| Formula | Symmetry | System | Functional | Remark | Log10 of the equilibrium pairing constant (the pairs' concentration over the product of the lone atoms', all per host atom, in dilute solution at 100 °C) | Log10 of the equilibrium pairing constant (the pairs' concentration over the product of the lone atoms', all per host atom, in dilute solution at 400 °C) |
|---|---|---|---|---|---|---|
| cubic copper | Fm-3m | Al_Cu–Ti_Cu defect pair, 108-site supercell | PBEsol on rescaled r2SCAN geometries | not checked against measurements; only an order of magnitude, with no vibrational entropy | 1.6 | 1.5 |